Computed values

[r²SCAN ΔSCF on r²SCAN+rVV10 geometries] clean Ge(100)-p(2×2) surface with asymmetric dimers, surface Ge atom (bonded to 3 Ge, and to Cl of the adsorbate; 0.7 Å below the adsorbate-free surface's top heavy atom) beside intact adsorbed Si2Cl6, adsorbate coverage of 0.78 per nm² (remark: its lab check passed, but had no case like this; a 3p hole stands in for the 3d one; at best metastable, as a reacted form is lower): core-level Ge 3d5/2 binding energy (from the vacuum level of the adsorbate-free surface, calibrated to one measured line) = 34.36 eV, core-level Ge 3d5/2 binding-energy shift (relative to the substrate's own line) = 0.56 eV, initial-state part of the Ge 3d5/2 shift (relative to the substrate's own line) = 0.52 eV, final-state (screening) part of the Ge 3d5/2 shift (relative to the substrate's own line) = 0.04 eV
[LAK on r²SCAN geometries] amorphous In-Zn mixed oxide with a molar In-to-Zn ratio of 1:5, O atom (bonded to 2 In and 2 Zn; 3.93 Å from the defect) at an O vacancy with one H 2.7 Å away (charge -1; as H on metal; the missing O was bonded to 4 Zn; the metals nearest to the vacant site are Zn at 1.6 Å, Zn at 1.7 Å, Zn at 1.7 Å, Zn at 2.8 Å and Zn at 3.1 Å) (remark: such values missed their lab check; a learned potential made the glass; metals trap two of the electrons, and in HSE06 such forms are almost never as stable as charge +1): quadrupole coupling C_Q of ¹⁷O = 1.31 MHz
[r²SCAN+rVV10] free-standing (011)-oriented film of polar orthorhombic HfO2 (Pmn21, 5 cation layers thick), indexed on a 3.4 × 5.1 × 3.8 Å cell, with 2 × (O replaced by 2 F) on each face per 43 Å² cell, faces named by its polarization as cut (remark: not checked against measurements; the film left that phase as it relaxed, and what it became depends on the search; the k-mesh can miss a band edge): ionisation energy (polarization's positive face) = 8.52 eV, ionisation energy (polarization's negative face) = 8.52 eV, electron affinity (polarization's positive face) = 3.60 eV, electron affinity (polarization's negative face) = 3.60 eV, theoretical band gap (counting any surface states) = 4.92 eV
[PBE0-D3(BJ)//ωB97X-D3(BJ)] gas-phase ligand exchange SiH3N(CH3)2 + SiH(CH3)3 → SiH4 + Si(CH3)3(N(CH3)2) (remark: not checked against measurements): reaction enthalpy at 298 K = -11.5 kJ/mol
[BEEF-vdW on rev-vdW-DF2 geometries] bare TiN(100), ordered monolayer of the phosphonic acid C12H24F3O3P (R-PO(OH)2 → RPO3H* + ½ H2, R = 12,12,12-trifluorododecyl), 4.48 molecules per nm², 2 per cell (remark: not checked against measurements): reaction energy per molecule (from the uncoated surface and the gas, negative if favourable) = -3.37 eV, work function of the uncoated surface = 3.14 eV
[r²SCAN+rVV10] a free-standing (011) film of 12 cation layers cut from antipolar orthorhombic (Pbca) Hf0.5Zr0.5O2, indexed on a 10.0 × 5.2 × 5.1 Å cell, Hf and Zr in alternate planes, bare (remark: not checked against measurements): mean bond length of O bound to 2 cations (at the face with the higher vacuum level) = 2.01 Å, mean Bader charge of O bound to 2 cations (at the face with the higher vacuum level) = -1.26 e, mean bond length of O bound to 3 cations (at the face with the higher vacuum level) = 2.14 Å, mean Bader charge of O bound to 3 cations (at the face with the higher vacuum level) = -1.32 e
[r2SCAN] N interstitial diffusion within the plane of the Σ3 (112)[1-10] symmetric tilt GB in CsCl-type IrAl (remark: not checked against measurements): segregation energy from the same defect in bulk IrAl (negative if bound) = -1.94 eV
[HSE06] monoclinic Ga2O3, Ge_Ga-Be_Ga associate, charge +1, spin 1/2, on the Ga site with 4 O at a mean 1.84 Å and the Ga site with 4 O at a mean 1.84 Å, about C1 symmetry, nucleus: Ga with 6 O at 1.91 to 2.12 Å, 2.12 Å from the atom with the most spin: quadrupole coupling eQVzz/h of ⁶⁹Ga = 23.6 MHz, field-gradient asymmetry η = 0.19, net spin on the atom (in its Voronoi cell) = -0.006 electrons, net s spin on the atom (in its PAW sphere) = -0.003 electrons, net p spin on the atom (in its PAW sphere) = -0.005 electrons, net d spin on the atom (in its PAW sphere) = -0.001 electrons
[r²SCAN+rVV10] SiMe3(NHSiMe3) adsorbed on bare rutile SnO2(110), molecular adsorption, coverage 0.78 nm⁻² (remark: at best metastable, as a reacted form is lower in r2SCAN+rVV10): net Bader charge on the adsorbate = 0.26 e, vacuum level shift on adsorption = -1.50 eV
[harmonic transition-state theory on rev-vdW-DF2] surface reaction CH2CHCH(CH2)O* + O* ⟶ CH2CCH(CH2)O* + OH* on the Ir(100) slab (remark: this method missed its lab check on barriers): log10 of the forward rate constant in s⁻¹ (200 °C, per site at unit coverages) = 2.3, log10 of the forward rate constant in s⁻¹ (300 °C, per site at unit coverages) = 4.2, log10 of the forward rate constant in s⁻¹ (400 °C, per site at unit coverages) = 5.5, log10 of the backward rate constant in s⁻¹ (300 °C, per site at unit coverages) = 2.8
[PBE0-D3(BJ)//ωB97X-D3(BJ)] the gas-phase ligand exchange GeCl3CH2CH3 + Zn(C2H5)2 → GeCl2(CH2CH3)2 + Zn(C2H5)Cl (remark: not checked against measurements): reaction enthalpy at 298 K = -101.3 kJ/mol
[r2SCAN] O vacancy with one H inside, in amorphous SnZnO (cation ratio Sn:Zn = 1:1), site average (remark: a learned potential made the glass; not checked against measurements): reaction energy per H of filling the vacancy from H2 gas (negative if favourable) (charge 0 when empty and +1 when filled, Fermi level at the conduction band minimum) = -0.30 eV, reaction energy per H of filling the vacancy from H2 gas (negative if favourable) (charge +2 when empty and +1 when filled, Fermi level at the conduction band minimum) = -0.24 eV